CaNd<sub>2</sub>Ga<sub>2</sub>O<sub>7</sub> (space group Cc)
functional: TASK
remark: 4f levels left out
excess of the minimum direct energy gap over E<sub>g</sub> (DFT, TASK functional): 0.00 eV

titanium oxysulfate (space group P4/n)
functional: r2SCAN+U+rVV10
ΔE<sub>f</sub>: -2.23 eV/atom
measured: TiO(SO4) (phase not stated): formation enthalpy -1637 kJ/mol (298 K)

ordered In<sub>0.5</sub>Al<sub>1.5</sub>O<sub>3</sub> (space group R3)
functional: r²SCAN
crystallographic density D<sub>x</sub>: 5.14 g/cm^3
decomposition energy ΔE<sub>d</sub> (compound minus competing phases): 62 meV atom⁻¹
cohesive energy of the solid: 5.90 eV/atom

Heusler LiNi<sub>2</sub>Ge, (111)-oriented surface
functional: r²SCAN
surface energy γ: 1.30 J/m2

trirutile Ta<sub>2</sub>VO<sub>6</sub>
functional: PBE0
net magnetic moment μ: 0.00 μB per atom

NaThMg2P2N (space group P4/nmm)
functional: r2SCAN+rVV10
crystallographic density D<sub>x</sub>: 4.56 g/cm^3
decomposition energy ΔE<sub>d</sub> (compound minus competing phases): -10 meV atom⁻¹
cohesive energy of the solid: 4.47 eV/atom

MgAl2Si10O24 (space group P1)
functional: r²SCAN
energy gain on self-trapping of an excess electron: 0.99 eV
depth of the electron polaron state below the conduction band minimum: 2.84 eV
depth of the self-trapped electron level on Mg: 2.84 eV

ZrSnSe<sub>4</sub> (space group Cmc2<sub>1</sub>)
functional: rev-vdW-DF2
net magnetic moment μ: 0.00 μB per atom

GeSeS (space group P2<sub>1</sub>/c)
functional: r2SCAN+rVV10
crystallographic density D<sub>x</sub>: 3.61 g/cm^3
decomposition energy ΔE<sub>d</sub> (compound minus competing phases): 15 meV atom⁻¹
cohesive energy of the solid: 3.62 eV/atom
measured: GeSeS (β): density 3.6 g/cm³ (after shock compression)

HfGe<sub>7</sub>Si<sub>4</sub>Se<sub>24</sub> (space group P1), (201)-oriented surface
functional: r2SCAN+rVV10
remark: may be polar
surface energy γ: 0.61 J/m2

GaF (space group Fm-3m)
functional: r²SCAN
crystallographic density D<sub>x</sub>: 4.20 g/cm^3
decomposition energy ΔE<sub>d</sub> (compound minus competing phases): 558 meV atom⁻¹
cohesive energy of the solid: 3.21 eV/atom

MnHf3Se7 (space group P-3)
functional: r2SCAN+rVV10
highest magnetic moment on any atom: 4.32 μB
saturation magnetization: 0.00 T
energy of the lowest non-ferromagnetic order relative to the ferromagnetic state: -76 meV per magnetic atom